First-principles data

With r2SCAN+U, we obtain for CrLiO2 [Cmc21, no. 36] a magnetization M of 0.00 μB/atom.

Calculations on Ag2TcI6 [R-3] with r2SCAN+rVV10 yield a calculated direct gap E_g^dir of 0.69 eV.

Calculations on EuCsCl3 [Pnma, no. 62] with GGA-PBE yield a largest atom-resolved magnetic moment of 6.84 Bohr magnetons, a saturation magnetic polarisation J_s of 0.45 T and a FM stabilisation energy against the most favourable competing order of 1 meV per magnetic atom.

Calculations on CoCu2Ba2O2S2 [I4/mmm, no. 139] with r²SCAN yield a magnetization M of 0.00 μB/atom.